First-principles data

When Sr2Ni9Ge (space group Cmmm) is calculated with HSE06, the calculated band gap is 0.00 eV.